When InGa2Sb3 in C2/m is calculated with PET-OMAD-S (machine-learned potential), the bulk modulus B0 is 43 GPa.

When PoTe3Cl4 in Cm is calculated with rev-vdW-DF2 (remark: doubtful), the directionally averaged hole effective mass (harmonic mean) is 2.029 m₀.

When YHfPt4Si2 in P-6m2 is calculated with GGA-PBEsol, the ΔEf is -1.07 eV atom⁻¹.

When GaAl3As4 in P-4m2 is calculated with GW (G0W0 from HSE06), the calculated minimum direct band gap is 2.186 eV. When Ga0.25Al0.75As (alloy, F-43m) is measured, the smallest direct gap is 2.42 eV (300 K, Schottky barrier photoresponse).

We ran HISS+SOC on CsMgAgS2 in Cmme ((010)-plane biaxial strain: +3%) and found that its calculated energy gap is 3.86 eV.

When MoPd3 in I4/mmm is calculated with GGA-PBEsol, the elastic constant C13 is 190.2 GPa, the elastic constant C33 is 344.6 GPa, the elastic constant C44 is 140.0 GPa, the ν (Hill average) is 0.311, the aggregate compressional wave velocity VP is 5.687 km/s and the transverse elastic wave velocity in the polycrystal is 2.977 km/s.

We ran r2SCAN+D3(BJ) on Li2SrPbBi2 in P-3m1 and found that its directionally averaged hole effective mass (harmonic mean) is 0.185 m₀ and its median optical transition energy is 1.789 eV.

We ran r²SCAN on platinum monoboride in P4/nmm (remark: doubtful: the k-mesh, or the interpolation on it, may be too coarse) and found that its average band velocity magnitude at EF is 4.729 10⁵ m/s.